Calculated properties

Y4PdAl3 [P4/mmm]; r2SCAN meta-GGA; G 35.2 GPa; Young's modulus E 90.8 GPa; Poisson's ratio ν 0.29; ρ 4.92 g/cc; bulk modulus B 71.8 GPa; AU 1.5
AgCoF4 [Cmmm]; r2SCAN+U; electron effective mass 5.50 mₑ